borophosphosilicate glass with a 3:2:14 molar ratio of boron to phosphorus to silicon (model composition Si28B6P4O75), reaction B-O + HBr → B-Br + H-O of one molecule with one B-O bond, for one 1.36 Å bond taken as typical, with O (linking 1 B and 1 Si at 137°) displaced from the attacked B (3-fold coordinated by O); PBE0-D3(BJ) on r2SCAN+rVV10 geometries (remark: the glass is a bond-switching model); calculated E_g(Γ) before the molecule arrives: 7.73 eV; calculated reactant-state energy gap of the cell at the Gamma point (molecule alongside): 7.61 eV
the gas-phase protolysis TiH3I + H2 → TiH4 + HI; PW6B95-D3(BJ)//ωB97X-D3(BJ) (remark: the same calculation in ωB97M-V missed its lab check on transition metals' reaction enthalpies); reaction enthalpy ΔH_r (298 K): 189.0 kJ/mol
(2×1)-reconstructed Si(100) surface with each dimer atom capped by a single Cl, etch step (*Si)2(*SiCl)SiCl + FNO(g) → (*Si)(*SiCl)SiClF + *Si(NO) (FNO breaking the Si-Si back bond), periodic slab with a lateral area of 1.18 nm²; HSE06-D3(BJ)//r2SCAN+rVV10 (remark: not checked against measurements); reactant adsorption energy (negative if bound): 0.05 eV
baddeleyite (zirconium dioxide), Se-on-O substitution, 4-coordinate O site, mean O–Zr bond length 2.21 Å, spin-only moments 1 μB (charge +5) and 0 μB (charge +4); DD-r2SCAN (remark: it has rearranged away from the named sites; one charge is never the lowest (negative U); an unsure charge correction; the host itself traps this carrier about as well); (5+/4+) defect level above the top of the valence band: 0.58 eV; (5+/4+) defect level below the bottom of the conduction band: 5.43 eV
non-crystalline Ga-Zn oxide of metal composition Ga:Zn = 1:5, Zn atom (bonded to 3 O; to 4 O without the defect; 2.74 Å from the defect) at an O vacancy holding one H (charge +1; as H on metal; the missing O was bonded to 1 Ga and 3 Zn; nearest metals Ga at 1.8 Å, Zn at 2.0 Å, Zn at 2.5 Å, Zn at 2.7 Å and Ga at 3.2 Å); LAK on r2SCAN geometries (remark: such values missed their lab check; a learned potential made the glass); ⁶⁷Zn quadrupole coupling constant (C_Q): 44.8 MHz
one He atom on free-standing pristine monolayer 1H-MoTe2; transition-state theory on HSE06-D3(BJ) on r2SCAN+rVV10 geometries (remark: not checked against measurements; rough, by a factor of ten or more; no tunnelling); log10 of the crossing frequency in s⁻¹ through a single pore from the gas at 1 bar, 25 °C: -57.2; log10 of the crossing frequency in s⁻¹ through a single pore from the gas at 1 bar, 400 °C: -21.5
reactant complex of the gas-phase protolysis MoCp2Cl2 + N2H4 → Mo(NH2NH)Cp2Cl + HCl, in the singlet electronic state; ωB97X-D3(BJ); Mo–Cl distance (bond broken in the reaction): 2.45 Å; MBO of the Mo–Cl bond that breaks in the reaction: 0.84; H–N distance (bond broken in the reaction): 1.02 Å; MBO of the H–N bond that breaks in the reaction: 0.96; Mo–N distance (bond formed in the reaction): 4.11 Å; Mayer bond order for the molybdenum–nitrogen bond established in the course of the reaction: 0.00
Si (Fd-3m) with Ti on 1.56% of the Si sites (7.7×10²⁰ cm⁻³), periodic array of neutral dopants, at the undoped r2SCAN lattice, site symmetry -43m; DFT-r2SCAN (remark: not checked against measurements); ⟨d_NN⟩ around Ti: 2.499 Å; Ti offset from the regular lattice position: 0.00 Å; average distance from the original host atom to its nearest neighbors before substitution: 2.357 Å
surface-hydroxylated m-HfO2(001) (7.6 OH_br/nm²), C atom (bonded to H and 2 C; one of 3 alike) of intact adsorbed pyridine, surface coverage 0.95 nm⁻²; PBEsol ΔSCF on r2SCAN+rVV10 geometries (remark: not checked against measurements); shift in C 1s binding energy relative to C with H and 2 C neighbours in gas-phase pyridine, averaged over 3 such atoms: -0.19 eV
cubic cerium dioxide, Se-on-O substitution; DFT-HSE06; r_min(Se–O), charge state q = +6: 1.73 Å; off-center displacement of Se (charge state +6): 2.03 Å; r_min(Se–Ce), charge state q = 0: 2.64 Å; off-center displacement of Se (charge state 0): 0.00 Å
vacant O site near the interface of orthorhombic-phase HfO2(100) on amorphous SiO2, 0.3 Å into the orthorhombic HfO2 from interface 1, total charge +2, reaction: H in the O vacancy + H on a nearby anion → the vacancy + H2; HISS (remark: one path at one site in one model; an end point may not be fully relaxed; the climb out of an intermediate well exceeds this barrier; more than one step, with one saddle converged; not checked against measurements); forward reaction barrier: 0.23 eV
alpha-quartz germania, F-on-O substitution, μ_tot(q = 0) = 1 μB, μ_tot(q = -1) = 0 μB, q = 0 in a metastable atomic configuration; HSE06 + one-dimensional multiphonon theory (remark: one charge is never the lowest (negative U); it has rearranged away from the named sites; one vibration describes it poorly; such values missed their lab check badly, and real capture can be far faster); direct non-radiative multiphonon capture cross-section for electrons at 300 K, defect initially in charge state 0: 3e-14 cm²; direct non-radiative multiphonon capture cross-section for electrons at 150 K, defect initially in charge state 0: 9.4e-15 cm²; electron capture coefficient C_n at 300 K by direct multiphonon capture, initial charge state 0: 5.5e-07 cm³/s; activation energy of the electron capture cross-section near 300 K, charge state 0: 0.04 eV
silanol-terminated SiO2 (α-cristobalite, (101) face) with 4.9 single ≡Si–OH sites per nm², C atom (in C4H9O2Sb; bonded to H, O and C) of the adsorbed product of the step O-Sb(OEt)2* + H → O-Sb(OEt)(OCHMe)* + H2 (earlier: Sb(OEt)3 binds at O-H and loses OEt as EtOH), surface coverage 0.61 nm⁻²; r2SCAN on r2SCAN+rVV10 geometries (remark: the product may have lower forms); initial-state Bader charge of C (no core hole): 0.47 e; spin magnetic moment localised on the carbon site in the ground state (GS): 0.43 Bohr magnetons
bare Al(111), O atom (bonded to C, and to Al of the surface) of intact adsorbed hexafluoroacetylacetone (enol), coverage 0.91 per nm²; r2SCAN+rVV10; interatomic distance between bonded O and C atoms: 1.32 Å; interatomic distance of the O-Al bond (adsorbate to substrate): 1.80 Å; vertical position with respect to the top non-H surface atom prior to adsorption: 2.0 Å
SiH3CH3 adsorbate on Co/Si-terminated CoSi(100) with a preadsorbed Me-amd density of 3.2 nm⁻², 1.56 nm² cell, Me-amd: N,N'-dimethylacetamidinate; rev-vdW-DF2 (remark: this method missed its lab check on clean surfaces; it may split as it lands; the layer has a lower arrangement that the search missed); energy of adsorption (negative = exothermic): -0.55 eV
fluorinated bixbyite Y2O3(111), with 9.3 F per nm², etch step *YF3 + *O + HF(g) + H2O(g) → *YF3-F + *O-H + H2O(g) (HF splitting its H-F bond over YF3 and O, with H2O as the proton's relay), periodic slab with a lateral area of 1.94 nm²; HSE06-D3(BJ)//r2SCAN+rVV10 (remark: not checked against measurements; an adsorbed atom ends beneath the surface; the surface has many forms, and lower ones may exist); energy of the separated products relative to the separated reactants for the best site found: -0.62 eV